Simulation summary

With PBEsol, we obtain for Ag₃Cu₃Sn₂ (No. 25) ((100)-plane biaxial strain: -1.5%) a cell parameter a of 4.569 Å, a b of 5.714 Å, a c-axis length of 4.883 Å, a mass per unit volume of 9.791 g/cm³, a ⟨dNN⟩ of 2.718 Å and a minimum first-shell coordination distance d_min of Sn of 2.695 Å.